Task: estimate the harmonic transition-state theory on optB88-vdW//rev-vdW-DF2 result for the reaction CHICO* → CICO* + H* on Ru(0001) (remark: the same calculation in rev-vdW-DF2 missed its lab check on barriers; probably too high; only an estimate, as no saddle converged; further bonds break past the saddle).
Answer: log10 of the forward rate coefficient in s⁻¹ at 200 °C -19.9, log10 of the forward rate coefficient in s⁻¹ at 300 °C -13.8, log10 of the forward rate coefficient in s⁻¹ at 400 °C -9.6 and log₁₀ of the surface reaction probability per collision from the gas phase at 300 °C -5.0